Calculated properties

Compound & System & Method & Remark & Result \\
\hline
amorphous form of InGaZnO4 & Zn atom (bonded to 4 O; 3.81 Å from the defect) at an O vacancy holding one H (charge -1; as H on metal; the missing O was bonded to 2 In and 2 Zn; nearest metals Zn at 1.8 Å, Zn at 2.0 Å, In at 2.1 Å, In at 2.6 Å and Zn at 3.8 Å) & HSE06 on r2SCAN geometries & such values missed their lab check; a learned potential made the glass; it may ionize in a larger cell; metals trap two of the electrons, and in HSE06 such forms are almost never as stable as charge +1 & ⁶⁷Zn quadrupole coupling constant (C_Q) 31.5 MHz \\
a-In-Zn-O (cation ratio In:Zn = 1:2) & Zn atom (bonded to 4 O; 2.62 Å from the defect) at interstitial H (charge +1; as a hydroxyl; nearest metals Zn at 2.5 Å, In at 2.6 Å, Zn at 2.6 Å, Zn at 2.6 Å and In at 3.0 Å) & HSE06 on r2SCAN geometries & such values missed their lab check; a learned potential made the glass; includes a lasting rearrangement of the glass & ⁶⁷Zn quadrupole coupling constant (C_Q) 19.8 MHz \\
amorphous In-Ga-Zn oxide (In:Ga:Zn = 1:3:6) & Zn atom (bonded to 4 O; 3.81 Å from the defect) at an O vacancy (charge +2; the missing O was bonded to 1 Ga and 3 Zn; nearest metals Zn at 2.3 Å, Zn at 2.5 Å, Zn at 2.6 Å, Ga at 2.8 Å and Zn at 3.2 Å) & HSE06 on r2SCAN geometries & such values missed their lab check; a learned potential made the glass; includes a lasting rearrangement of the glass & ⁶⁷Zn quadrupole coupling constant (C_Q) -24.9 MHz \\
a-In-Zn-O (cation ratio In:Zn = 1:1) & Zn atom (bonded to 5 O at 2.04 to 2.18 Å), quenched structure 5, no defects & r2SCAN with semicore states & such values missed their lab check; a learned potential made the glass & ⁶⁷Zn quadrupole coupling constant (C_Q) -11.1 MHz \\
amorphous phase of In-Ga-Zn-O with 2:1:3 cation stoichiometry & Zn atom (bonded to 4 O at 1.93 to 2.04 Å), quenched structure 6, no defects & LAK on r2SCAN geometries & such values missed their lab check; a learned potential made the glass; the sign means little, as η is near 1 & ⁶⁷Zn quadrupole coupling constant (C_Q) 25.8 MHz \\
a-In-Zn-O (cation ratio In:Zn = 1:5) & Zn atom (bonded to 4 O; 2.90 Å from the defect) at an O vacancy with one H 2.2 Å away (charge -1; as H on metal; the missing O was bonded to 4 Zn; the metals nearest to the vacant site are Zn at 1.6 Å, Zn at 1.6 Å, Zn at 1.9 Å, Zn at 2.3 Å and Zn at 3.4 Å) & HSE06 on r2SCAN geometries & such values missed their lab check; a learned potential made the glass; it may ionize in a larger cell; metals trap two of the electrons, and in HSE06 such forms are almost never as stable as charge +1 & ⁶⁷Zn quadrupole coupling constant (C_Q) -17.4 MHz \\
a-In-Zn-O (cation ratio In:Zn = 5:1) & Zn atom (bonded to 4 O at 1.94 to 2.06 Å), quenched structure 6, no defects & r2SCAN with semicore states & such values missed their lab check; a learned potential made the glass & ⁶⁷Zn quadrupole coupling constant (C_Q) 11.9 MHz \\
amorphous In-Ga-Zn oxide (In:Ga:Zn = 5:1:3) & Zn atom (bonded to 4 O; 3.35 Å from the defect) at interstitial H (charge -1; as H on metal; nearest metals In at 1.8 Å, In at 1.9 Å, Zn at 2.8 Å, Ga at 2.9 Å and Zn at 3.2 Å) & HSE06 on r2SCAN geometries & such values missed their lab check; a learned potential made the glass; usually not the lowest form at this charge & ⁶⁷Zn quadrupole coupling constant (C_Q) -30.0 MHz \\
amorphous phase of In-Ga-Zn-O with 3:2:1 cation stoichiometry & Zn atom (bonded to 5 O; to 4 O without the defect; 2.39 Å from the defect) at interstitial H (charge +1; as a hydroxyl; nearest metals Zn at 2.4 Å, In at 2.5 Å, Zn at 2.5 Å, Ga at 2.6 Å and Zn at 2.7 Å) & HSE06 on r2SCAN geometries & such values missed their lab check; a learned potential made the glass & ⁶⁷Zn quadrupole coupling constant (C_Q) 18.0 MHz \\
a-Ga-Zn-O (cation ratio Ga:Zn = 1:2) & Zn atom (neighbours O at 1.92, 2.06 and 2.28 Å; H at 1.55 Å; nearest metal Zn at 3.26 Å; 1.55 Å from the defect) at interstitial H (charge -1; as H on metal; nearest metals Zn at 1.6 Å, Ga at 2.9 Å, Zn at 3.0 Å, Zn at 3.2 Å and Ga at 3.4 Å) & LAK on r2SCAN geometries & such values missed their lab check; a learned potential made the glass; usually not the lowest form at this charge & ⁶⁷Zn quadrupole coupling constant (C_Q) -36.5 MHz; asymmetry ηQ of the quadrupole coupling tensor 0.68 \\
amorphous Ga-Zn oxide (Ga:Zn = 1:5) & Zn atom (bonded to 3 O; 3.92 Å from the defect) at an O vacancy (charge 0; the missing O was bonded to 1 Ga and 3 Zn; nearest metals Zn at 1.6 Å, Ga at 1.6 Å, Zn at 2.4 Å, Zn at 2.4 Å and Ga at 3.2 Å) & HSE06 on r2SCAN geometries & such values missed their lab check; a learned potential made the glass & ⁶⁷Zn quadrupole coupling constant (C_Q) 58.4 MHz \\
amorphous phase of In-Ga-Zn-O with 5:1:6 cation stoichiometry & Zn atom (bonded to 5 O; to 4 O without the defect; 2.68 Å from the defect) at interstitial H (charge -1; as a hydroxyl; nearest metals In at 2.7 Å, Zn at 2.7 Å, Ga at 2.8 Å, Zn at 2.8 Å and Zn at 3.3 Å) & LAK on r2SCAN geometries & such values missed their lab check; a learned potential made the glass; it may ionize in a larger cell; metals trap two of the electrons, and in HSE06 such forms are almost never as stable as charge +1 & ⁶⁷Zn quadrupole coupling constant (C_Q) -14.5 MHz \\
amorphous phase of In-Ga-Zn-O with 3:1:1 cation stoichiometry & Zn atom (bonded to 4 O and 1 H; to 4 O without the defect; 1.99 Å from the defect) at an O vacancy with one H 2.2 Å away (charge -1; as H on metal; the missing O was bonded to 4 In; the metals nearest to the vacant site are In at 1.8 Å, In at 2.0 Å, In at 2.4 Å, In at 2.6 Å and In at 3.7 Å) & DFT-r2SCAN & such values missed their lab check; a learned potential made the glass; it may ionize in a larger cell; metals trap two of the electrons, and in HSE06 such forms are almost never as stable as charge +1 & ⁶⁷Zn quadrupole coupling constant (C_Q) -14.1 MHz; asymmetry ηQ of the quadrupole coupling tensor 0.27 \\
amorphous phase of In-Ga-Zn-O with 3:1:2 cation stoichiometry & Zn atom (bonded to 5 O; 3.75 Å from the defect) at an O vacancy holding two H (charge 0; as two H on metals; the missing O was bonded to 2 In, 1 Ga and 1 Zn; nearest metals In at 2.0 Å, In at 2.2 Å, Ga at 2.3 Å, Zn at 2.8 Å and Ga at 3.3 Å) & HSE06 on r2SCAN geometries & such values missed their lab check; a learned potential made the glass; includes a lasting rearrangement of the glass & ⁶⁷Zn quadrupole coupling constant (C_Q) 17.0 MHz \\
amorphous Ga-Zn oxide (Ga:Zn = 2:1) & Zn atom (bonded to 5 O; to 4 O without the defect; 2.69 Å from the defect) at an O vacancy holding one H (charge -1; as H on metal; the missing O was bonded to 3 Ga; nearest metals Ga at 1.5 Å, Ga at 2.0 Å, Zn at 2.7 Å, Ga at 2.8 Å and Zn at 3.4 Å) & LAK on r2SCAN geometries & such values missed their lab check; a learned potential made the glass; metals trap two of the electrons & ⁶⁷Zn quadrupole coupling constant (C_Q) -10.4 MHz \\
a-In-Zn-O (cation ratio In:Zn = 1:3) & Zn atom (bonded to 4 O; 3.94 Å from the defect) at interstitial H (charge -1; as H on metal; nearest metals Zn at 1.6 Å, Zn at 1.9 Å, In at 2.2 Å, Zn at 3.0 Å and Zn at 3.1 Å) & LAK on r2SCAN geometries & such values missed their lab check; a learned potential made the glass; usually not the lowest form at this charge & ⁶⁷Zn quadrupole coupling constant (C_Q) -16.9 MHz \\
amorphous In-Ga-Zn oxide (In:Ga:Zn = 1:1:2) & Zn atom (bonded to 4 O; 3.52 Å from the defect) at an O vacancy holding two H (charge 0; as two H on metals; the missing O was bonded to 1 In, 1 Ga and 2 Zn; nearest metals In at 2.1 Å, Zn at 2.1 Å, Zn at 2.1 Å, Ga at 2.5 Å and Zn at 3.4 Å) & HSE06 on r2SCAN geometries & such values missed their lab check; a learned potential made the glass; the sign means little, as η is near 1 & ⁶⁷Zn quadrupole coupling constant (C_Q) -19.3 MHz \\
a-In-Zn-O (cation ratio In:Zn = 2:1) & Zn atom (bonded to 5 O at 1.95 to 2.36 Å), quenched structure 5, no defects & LAK on r2SCAN geometries & such values missed their lab check; a learned potential made the glass & ⁶⁷Zn quadrupole coupling constant (C_Q) -16.2 MHz \\
amorphous phase of In-Ga-Zn-O with 2:1:2 cation stoichiometry & Zn atom (bonded to 4 O at 1.98 to 2.10 Å), quenched structure 6, no defects & LAK on r2SCAN geometries & such values missed their lab check; a learned potential made the glass & ⁶⁷Zn quadrupole coupling constant (C_Q) 7.0 MHz \\
amorphous In-Ga-Zn oxide (In:Ga:Zn = 1:1:4) & Zn atom (bonded to 4 O; 2.86 Å from the defect) at interstitial H (charge +1; as a hydroxyl; nearest metals Zn at 2.3 Å, Ga at 2.6 Å, Ga at 2.7 Å, In at 2.9 Å and Zn at 2.9 Å) & LAK on r2SCAN geometries & such values missed their lab check; a learned potential made the glass & ⁶⁷Zn quadrupole coupling constant (C_Q) -16.7 MHz \\
amorphous phase of In-Ga-Zn-O with 2:3:1 cation stoichiometry & Zn atom (bonded to 4 O; 3.23 Å from the defect) at interstitial H (charge -1; as a hydroxyl; nearest metals Ga at 2.5 Å, In at 2.7 Å, Ga at 2.9 Å, In at 2.9 Å and Ga at 3.1 Å) & DFT-r2SCAN & such values missed their lab check; a learned potential made the glass; metals trap two of the electrons, and in HSE06 such forms are almost never as stable as charge +1 & ⁶⁷Zn quadrupole coupling constant (C_Q) 19.0 MHz; asymmetry ηQ of the quadrupole coupling tensor 0.13 \\
amorphous phase of In-Ga-Zn-O with 1:2:1 cation stoichiometry & Zn atom (bonded to 4 O; to 5 O without the defect; 3.24 Å from the defect) at an O vacancy (charge 0; the missing O was bonded to 1 In and 2 Ga; nearest metals Ga at 1.5 Å, Ga at 1.8 Å, In at 2.9 Å, In at 2.9 Å and Zn at 3.2 Å) & DFT-r2SCAN & such values missed their lab check; a learned potential made the glass & ⁶⁷Zn quadrupole coupling constant (C_Q) 17.0 MHz; asymmetry ηQ of the quadrupole coupling tensor 0.62 \\
a-Ga-Zn-O (cation ratio Ga:Zn = 1:1) & Zn atom (bonded to 3 O; to 4 O without the defect; 2.33 Å from the defect) at an O vacancy holding one H (charge -1; as H on metal; the missing O was bonded to 1 Ga and 2 Zn; nearest metals Ga at 1.7 Å, Zn at 2.0 Å, Zn at 2.3 Å, Zn at 2.8 Å and Ga at 3.6 Å) & HSE06 on r2SCAN geometries & such values missed their lab check; a learned potential made the glass; it may ionize in a larger cell; metals trap two of the electrons & ⁶⁷Zn quadrupole coupling constant (C_Q) 46.1 MHz \\